Formula & Case & Functional & Remark & Result \\
\hline
reaction Ru(chd)(CO)3* → Ru(cyclo[CH2CHCHCHCHCH])(CO)3* + H* on Ru(10-15) precovered with 5.9 O per nm² & 1.69 nm² cell, chd: 1,3-cyclohexadiene & harmonic transition-state theory on RPBE//rev-vdW-DF2 & a ligand is bound by another atom than usual; the layer rearranges into a higher form than its reference, and a lower one may exist; an adsorbed state may be short-lived; the search may have missed a lower arrangement of the layer; may be too fast, as any rise to the separated fragments isn't counted; the reactant is unbound in this method, so this means little & log10(k$_{1}$/s⁻¹), forward step, T = 200 °C 0.0; log10(k$_{1}$/s⁻¹), forward step, T = 300 °C 2.4; log10(k$_{1}$/s⁻¹), forward step, T = 400 °C 4.0 \\
CH$_{3}$OH* → CH$_{2}$OH* + H* step on Al-terminated D0₂₃-ZrAl$_{3}$(110) & - & harmonic transition-state theory on RPBE//rev-vdW-DF2 & - & log10(k$_{1}$/s⁻¹), forward step, T = 200 °C -4.3; log10(k$_{1}$/s⁻¹), forward step, T = 300 °C -1.4; log10(k$_{1}$/s⁻¹), forward step, T = 400 °C 0.6; log10(k$_{rev}$/s⁻¹) at 300 °C, per site at unit coverages -1.5; log10 of the reactive sticking coefficient at 300 °C -15.0 \\
reaction NH* → H* + N* on Al/Co-terminated CoAl(110) precovered with 14.3 Al per nm² & A = 0.91 nm² & harmonic transition-state theory on r²SCAN+rVV10//rev-vdW-DF2 & the same calculation in rev-vdW-DF2 missed its lab check on clean surfaces' barriers; the slab's lower magnetic state isn't used & log10(k$_{1}$/s⁻¹), forward step, T = 200 °C -4.1; log10(k$_{1}$/s⁻¹), forward step, T = 300 °C -1.0; log10(k$_{1}$/s⁻¹), forward step, T = 400 °C 1.1 \\
reaction SiH3CH3* → CH3* + SiH3* on Si-terminated MnP-type RhSi(011) (axes b < a < c) precovered with 8.8 Cl per nm² & A = 1.58 nm² & harmonic transition-state theory on rev-vdW-DF2 & this method missed its lab check on clean surfaces' barriers; a pose with a barely broken bond is lower; an adsorbed state may be short-lived; the saddle has no imaginary mode on a rigid slab & log10(k$_{1}$/s⁻¹), forward step, T = 200 °C 1.8; log10(k$_{1}$/s⁻¹), forward step, T = 300 °C 3.2; log10(k$_{1}$/s⁻¹), forward step, T = 400 °C 4.1 \\
scission of surface-bound SiCl$_{2}$(CH$_{3}$)$_{2}$ into surface-bound SiCl$_{2}$CH$_{3}$ and CH$_{3}$ on Ni(111) & - & harmonic transition-state theory on rev-vdW-DF2 & this method missed its lab check on barriers; only an estimate, as no saddle converged; further bonds break past the saddle & log10(k$_{1}$/s⁻¹), forward step, T = 200 °C 7.3; log10(k$_{1}$/s⁻¹), forward step, T = 300 °C 8.0; log10(k$_{1}$/s⁻¹), forward step, T = 400 °C 8.5; log10(k$_{rev}$/s⁻¹) at 300 °C, per site at unit coverages 2.4; log10 of the reactive sticking coefficient at 300 °C -3.7 \\
reaction MoH2(EtCp)2* → MoH2(cyclo[C(CHCH3)CHCHCHCH])(EtCp)* + H* on Mo(110) precovered with 1.7 (EtCp) per nm² & A = 1.75 nm² & harmonic transition-state theory on r²SCAN+rVV10//rev-vdW-DF2 & the same calculation in rev-vdW-DF2 missed its lab check on clean surfaces' barriers; an adsorbate's ring lies on the surface, and has nearly left its metal; may be too fast, as any rise to the separated fragments isn't counted & log10(k$_{1}$/s⁻¹), forward step, T = 200 °C 6.1; log10(k$_{1}$/s⁻¹), forward step, T = 300 °C 7.3; log10(k$_{1}$/s⁻¹), forward step, T = 400 °C 8.1 \\
CHNH$_{2}$(a) → NH$_{2}$(a) + CH(a) at the Al-terminated Ni$_{2}$Al$_{3}$(10$\bar{1}$1) surface & - & harmonic transition-state theory on RPBE//rev-vdW-DF2 & - & log10(k$_{1}$/s⁻¹), forward step, T = 200 °C 4.5; log10(k$_{1}$/s⁻¹), forward step, T = 300 °C 6.2; log10(k$_{1}$/s⁻¹), forward step, T = 400 °C 7.3; log10(k$_{rev}$/s⁻¹) at 300 °C, per site at unit coverages -12.3 \\
reaction Si$_{2}$H$_{6}$* → 2 SiH$_{3}$* on Si-terminated Mo$_{3}$Si(110) precovered with 5.9 I per nm² & A = 1.35 nm² & harmonic transition-state theory on optB88-vdW//rev-vdW-DF2 & the same calculation in rev-vdW-DF2 missed its lab check on clean surfaces' barriers; it may split as it lands; the layer rearranges into a higher form than its reference, and a lower one may exist & log10(k$_{1}$/s⁻¹), forward step, T = 200 °C -9.9; log10(k$_{1}$/s⁻¹), forward step, T = 300 °C -6.4; log10(k$_{1}$/s⁻¹), forward step, T = 400 °C -3.9 \\
*CH$_{3}$CH$_{2}$I → *CH$_{3}$CHI + *H on Ir(111) predosed with iodine to 4.8 atoms nm⁻² & A = 1.03 nm² & harmonic transition-state theory on optB88-vdW//rev-vdW-DF2 & the same calculation in rev-vdW-DF2 missed its lab check on clean surfaces' barriers & log10(k$_{1}$/s⁻¹), forward step, T = 200 °C 1.8; log10(k$_{1}$/s⁻¹), forward step, T = 300 °C 3.6; log10(k$_{1}$/s⁻¹), forward step, T = 400 °C 4.8; log10 of the reactive uptake coefficient at 300 °C, excluding site blocking by the layer -7.6 \\
elementary step CH$_{2}$C(O)CHCCH* → CH$_{2}$CCHCCH* + O* over Al/Ir-terminated IrAl(110) with 11.7 Al adatoms per nm² & A = 1.02 nm² & harmonic transition-state theory on r²SCAN+rVV10//rev-vdW-DF2 & the same calculation in rev-vdW-DF2 missed its lab check on clean surfaces' barriers; the surface itself rearranges & log10(k$_{1}$/s⁻¹), forward step, T = 200 °C -1.0; log10(k$_{1}$/s⁻¹), forward step, T = 300 °C 1.7; log10(k$_{1}$/s⁻¹), forward step, T = 400 °C 3.6 \\
CH$_{2}$OH* → HCHO* + H* step on a θ-CuAl$_{2}$(101) slab with mixed Al/Cu termination & - & harmonic transition-state theory on RPBE//rev-vdW-DF2 & - & log10(k$_{1}$/s⁻¹), forward step, T = 200 °C 7.0; log10(k$_{1}$/s⁻¹), forward step, T = 300 °C 8.0; log10(k$_{1}$/s⁻¹), forward step, T = 400 °C 8.7; log10(k$_{rev}$/s⁻¹) at 300 °C, per site at unit coverages 3.7 \\
reaction CHCHC* → CHC* + CH* on Ni-terminated δ-Ni2Si(100) (axes b < a < c) precovered with 15.3 Si per nm² & A = 1.05 nm² & harmonic transition-state theory on optB88-vdW//rev-vdW-DF2 & the same calculation in rev-vdW-DF2 missed its lab check on clean surfaces' barriers; the surface itself rearranges & log10(k$_{1}$/s⁻¹), forward step, T = 200 °C -5.9; log10(k$_{1}$/s⁻¹), forward step, T = 300 °C -2.5; log10(k$_{1}$/s⁻¹), forward step, T = 400 °C -0.1; log10(k$_{rev}$/s⁻¹) at 300 °C, per site at unit coverages -5.2 \\
fragmentation of surface-bound Zr(CH$_{3}$O)(CH$_{3}$) into Zr(CH$_{3}$O) and CH$_{3}$ adsorbates on ZrSi$_{2}$(021) (Si as the terminating layer, unit cell edges c < a < b) & - & harmonic transition-state theory on RPBE//rev-vdW-DF2 & - & log10(k$_{1}$/s⁻¹), forward step, T = 200 °C 10.8; log10(k$_{1}$/s⁻¹), forward step, T = 300 °C 11.2; log10(k$_{1}$/s⁻¹), forward step, T = 400 °C 11.4; log10(k$_{rev}$/s⁻¹) at 300 °C, per site at unit coverages 4.0 \\
reaction Al(CH3CH(CH2)CH3)2(Cp)* → Al(CH3CH(CH2)CH3)(Cp)* + CH3CH(CH2)CH3* on Al/Cu-terminated η2-CuAl(001) (axes b < c < a) & - & harmonic transition-state theory on rev-vdW-DF2 & this method missed its lab check on barriers; an adsorbate's ring lies on the surface, and has nearly left its metal & log10(k$_{1}$/s⁻¹), forward step, T = 200 °C 11.3; log10(k$_{1}$/s⁻¹), forward step, T = 300 °C 11.8; log10(k$_{1}$/s⁻¹), forward step, T = 400 °C 12.1 \\
splitting of chemisorbed Pt(CH$_{3}$) into a platinum adatom and adsorbed CH$_{3}$ on Pt(111) & - & harmonic transition-state theory on rev-vdW-DF2 & this method missed its lab check on barriers; the barrier may be far too high, as the top wasn't joined to the reactant; no saddle, as the path falls straight to the products & log10(k$_{1}$/s⁻¹), forward step, T = 200 °C 5.6; log10(k$_{1}$/s⁻¹), forward step, T = 300 °C 6.8; log10(k$_{1}$/s⁻¹), forward step, T = 400 °C 7.5; log10(k$_{rev}$/s⁻¹) at 300 °C, per site at unit coverages 9.1 \\
surface reaction of adsorbed WBr5 with adsorbed H, giving adsorbed WBr4 and HBr, on Si-terminated tetragonal WSi2(112) carrying 7.2 pre-adsorbed H per nm² & supercell area of 1.24 nm² & harmonic transition-state theory on rev-vdW-DF2 & this method missed its lab check on clean surfaces' barriers; the layer rearranges into a higher form than its reference, and a lower one may exist; the barrier may be too high, as the path starts above the reactants' lowest state; may be too fast, as any rise to the separated fragments isn't counted & log10 of the forward rate constant in s⁻¹ at 200 °C, per site at unit coverages -9.2; log10 of the forward rate constant in s⁻¹ at 300 °C, per site at unit coverages -5.2; log10 of the forward rate constant in s⁻¹ at 400 °C, per site at unit coverages -2.5 \\
reaction SiC(CH3)(CHC(CH3)(O))(O)* → acac* + Si* on Rh(100) & acac: acetylacetonate & harmonic transition-state theory on rev-vdW-DF2 & this method missed its lab check on barriers & log10(k$_{1}$/s⁻¹), forward step, T = 200 °C 12.1; log10(k$_{1}$/s⁻¹), forward step, T = 300 °C 12.2; log10(k$_{1}$/s⁻¹), forward step, T = 400 °C 12.3; log10(k$_{rev}$/s⁻¹) at 300 °C, per site at unit coverages 0.0 \\
Co(CH$_{3}$C(O)CHC(CH$_{2}$)O)(acac)2(ads) → Co(acac)2(ads) + CH$_{3}$C(O)CHC(CH$_{2}$)O(ads) on Co(0001) & acac: acetylacetonate & harmonic transition-state theory on RPBE//rev-vdW-DF2 & close to its periodic image, so may depend on the cell's size; only an estimate, as no saddle converged & log10(k$_{1}$/s⁻¹), forward step, T = 200 °C -6.6; log10(k$_{1}$/s⁻¹), forward step, T = 300 °C -3.6; log10(k$_{1}$/s⁻¹), forward step, T = 400 °C -1.4; log10(k$_{rev}$/s⁻¹) at 300 °C, per site at unit coverages -0.8 \\
the reaction Mo(NH2)(PF3)2* → Mo(NH2)(PF3)* + PF3* on Mo/N-terminated β-Mo2N(001) & - & harmonic transition-state theory on rev-vdW-DF2 & this method missed its lab check on barriers; an earlier saddle may be higher; only an estimate, as no saddle converged & log10(k$_{1}$/s⁻¹), forward step, T = 200 °C 11.6; log10(k$_{1}$/s⁻¹), forward step, T = 300 °C 12.0; log10(k$_{1}$/s⁻¹), forward step, T = 400 °C 12.3; log10(k$_{rev}$/s⁻¹) at 300 °C, per site at unit coverages 10.3 \\
hydrogen loss from adsorbed CH$_{3}$C (CH$_{3}$C* → CH$_{2}$C* + H*) on the Ni/Si-terminated NiSi(010) slab with bulk axes b < a < c & - & harmonic transition-state theory on r²SCAN+rVV10//rev-vdW-DF2 & the same calculation in rev-vdW-DF2 missed its lab check on barriers & log10(k$_{1}$/s⁻¹), forward step, T = 200 °C 7.9; log10(k$_{1}$/s⁻¹), forward step, T = 300 °C 8.7; log10(k$_{1}$/s⁻¹), forward step, T = 400 °C 9.3; log10(k$_{rev}$/s⁻¹) at 300 °C, per site at unit coverages 5.5 \\
SiH$_{3}$Cl* dissociation into SiH$_{2}$Cl* and H* on Si-terminated NbSi$_{2}$(10$\bar{1}$2) with 6.5 preadsorbed Br atoms per nm² & A = 1.53 nm² & harmonic transition-state theory on rev-vdW-DF2 & this method missed its lab check on clean surfaces' barriers; the surface itself rearranges; the layer rearranges into a higher form than its reference, and a lower one may exist; getting through the layer probably has a higher barrier & log10(k$_{1}$/s⁻¹), forward step, T = 200 °C 4.3; log10(k$_{1}$/s⁻¹), forward step, T = 300 °C 5.4; log10(k$_{1}$/s⁻¹), forward step, T = 400 °C 6.3; log10(k$_{rev}$/s⁻¹) at 300 °C, per site at unit coverages 7.0; log10 of the reactive uptake coefficient at 300 °C, excluding site blocking by the layer -7.7 \\
dissociation of adsorbed Al(CH$_{3}$)$_{3}$ into adsorbed Al(CH$_{3}$)$_{2}$ and CH$_{3}$ on Al-terminated Al$_{3}$Ti(110) with 6.4 preadsorbed I atoms per nm² & A = 1.4 nm² & harmonic transition-state theory on rev-vdW-DF2 & this method missed its lab check on clean surfaces' barriers; the layer has a lower arrangement that the search missed; the layer rearranges into a higher form than its reference, and a lower one may exist & log10(k$_{1}$/s⁻¹), forward step, T = 200 °C 0.5; log10(k$_{1}$/s⁻¹), forward step, T = 300 °C 2.3; log10(k$_{1}$/s⁻¹), forward step, T = 400 °C 3.6; log10 of the reactive uptake coefficient at 300 °C, excluding site blocking by the layer -10.4 \\
reaction C2H2* → 2 CH* on Sc/Si-terminated ScSi(010) (axes c < a < b) & - & harmonic transition-state theory on optB88-vdW//rev-vdW-DF2 & the same calculation in rev-vdW-DF2 missed its lab check on barriers & log10(k$_{1}$/s⁻¹), forward step, T = 200 °C 0.8; log10(k$_{1}$/s⁻¹), forward step, T = 300 °C 3.1; log10(k$_{1}$/s⁻¹), forward step, T = 400 °C 4.7; log10(k$_{rev}$/s⁻¹) at 300 °C, per site at unit coverages 3.1; log10 of the reactive sticking coefficient at 300 °C 0.0 \\
the reaction Co(CH3C(O)CC(CH3)O)* → Co* + CH3C(O)CC(CH3)O* on Co/Si-terminated CoSi2(110) & - & harmonic transition-state theory on RPBE//rev-vdW-DF2 & the barrier may be too low, as DFT didn't follow the whole path & log10(k$_{1}$/s⁻¹), forward step, T = 200 °C 10.9; log10(k$_{1}$/s⁻¹), forward step, T = 300 °C 11.2; log10(k$_{1}$/s⁻¹), forward step, T = 400 °C 11.5 \\
the reaction HfCpN* → Hf(Cp)* + N* on Hf/N-terminated HfN(100) & - & harmonic transition-state theory on r²SCAN+rVV10//rev-vdW-DF2 & the same calculation in rev-vdW-DF2 missed its lab check on barriers & log10(k$_{1}$/s⁻¹), forward step, T = 200 °C -17.6; log10(k$_{1}$/s⁻¹), forward step, T = 300 °C -12.3; log10(k$_{1}$/s⁻¹), forward step, T = 400 °C -8.6; log10(k$_{rev}$/s⁻¹) at 300 °C, per site at unit coverages 8.7 \\
reaction Ti(N(CH3)2)2Cl2* → Ti(CH3NCH2)(N(CH3)2)Cl2* + H* on Al-terminated γ-TiAl(110) precovered with 3.7 CH3CH(CH2)CH3 per nm² & A = 1.37 nm² & harmonic transition-state theory on optB88-vdW//rev-vdW-DF2 & the same calculation in rev-vdW-DF2 missed its lab check on clean surfaces' barriers; the surface itself rearranges; the barrier may be too high, as the path starts above the reactants' lowest state; the layer rearranges into a higher form than its reference, and a lower one may exist; may include a further rebuilding of the surface; may be too fast, as any rise to the separated fragments isn't counted & log10(k$_{1}$/s⁻¹), forward step, T = 200 °C -7.0; log10(k$_{1}$/s⁻¹), forward step, T = 300 °C -3.6; log10(k$_{1}$/s⁻¹), forward step, T = 400 °C -1.3 \\
the reaction SiH2Cl2* → SiH2Cl* + Cl* on Si-terminated IrSi(011) (axes b < a < c) precovered with 2.5 CH2CHCH2 per nm² & 1.57 nm² cell & harmonic transition-state theory on optB88-vdW//rev-vdW-DF2 & the same calculation in rev-vdW-DF2 missed its lab check on clean surfaces' barriers; DFT didn't follow the whole path & log10(k$_{1}$/s⁻¹), forward step, T = 200 °C 5.8; log10(k$_{1}$/s⁻¹), forward step, T = 300 °C 6.7; log10(k$_{1}$/s⁻¹), forward step, T = 400 °C 7.4; log10(k$_{rev}$/s⁻¹) at 300 °C, per site at unit coverages -5.6; log10 of the reactive uptake coefficient at 300 °C, excluding site blocking by the layer -5.1 \\
SiH$_{2}$Cl$_{2}$* dissociation to SiH$_{2}$Cl* and Cl* on the Co/Si-terminated CoSi(100) surface with 13.7 preadsorbed Si atoms per nm² & A = 1.17 nm² & harmonic transition-state theory on r²SCAN+rVV10//rev-vdW-DF2 & the same calculation in rev-vdW-DF2 missed its lab check on clean surfaces' barriers; the slab's lower magnetic state isn't used & log10(k$_{1}$/s⁻¹), forward step, T = 200 °C 4.5; log10(k$_{1}$/s⁻¹), forward step, T = 300 °C 5.8; log10(k$_{1}$/s⁻¹), forward step, T = 400 °C 6.7; log10(k$_{rev}$/s⁻¹) at 300 °C, per site at unit coverages -3.1; log10 of the reactive sticking coefficient at 300 °C -6.7 \\
reaction Ni(CH2CHCH2)(Cp)* → Ni(CH2CHCH)(Cp)* + H* on Si-terminated NiSi2(111) precovered with 2.6 N(CH3)2 per nm² & A = 1.15 nm² & harmonic transition-state theory on rev-vdW-DF2 & this method missed its lab check on clean surfaces' barriers; may be too fast, as any rise to the separated fragments isn't counted & log10(k$_{1}$/s⁻¹), forward step, T = 200 °C 0.8; log10(k$_{1}$/s⁻¹), forward step, T = 300 °C 3.0; log10(k$_{1}$/s⁻¹), forward step, T = 400 °C 4.6; log10 of the reactive uptake coefficient at 300 °C, excluding site blocking by the layer -4.9 \\
elementary step NH$_{2}$* + O* → NH* + OH* on Si/Ti-terminated Ti$_{5}$Si$_{3}$(0001) & - & harmonic transition-state theory on rev-vdW-DF2 & this method missed its lab check on barriers; the program warned about an electronic state; an adsorbed atom has sunk below the surface; a much lower path may exist & log10 of the forward rate constant in s⁻¹ at 200 °C, per site at unit coverages -14.7; log10 of the forward rate constant in s⁻¹ at 300 °C, per site at unit coverages -9.9; log10 of the forward rate constant in s⁻¹ at 400 °C, per site at unit coverages -6.6 \\
reaction Al(acac)Cl* → Al(acac)* + Cl* on Al-terminated NiAl(100) & acac: acetylacetonate & harmonic transition-state theory on rev-vdW-DF2 & this method missed its lab check on barriers; an earlier saddle may be higher & log10(k$_{1}$/s⁻¹), forward step, T = 200 °C 6.5; log10(k$_{1}$/s⁻¹), forward step, T = 300 °C 7.6; log10(k$_{1}$/s⁻¹), forward step, T = 400 °C 8.4; log10(k$_{rev}$/s⁻¹) at 300 °C, per site at unit coverages 11.1 \\
the reaction SiI2CH3* → CH3* + SiI2* on Si/Ti-terminated C54-TiSi2(131) (axes a < b < c) & - & harmonic transition-state theory on optB88-vdW//rev-vdW-DF2 & the same calculation in rev-vdW-DF2 missed its lab check on barriers; only an estimate, as no saddle converged & log10(k$_{1}$/s⁻¹), forward step, T = 200 °C -1.3; log10(k$_{1}$/s⁻¹), forward step, T = 300 °C 1.3; log10(k$_{1}$/s⁻¹), forward step, T = 400 °C 3.1; log10(k$_{rev}$/s⁻¹) at 300 °C, per site at unit coverages 7.9 \\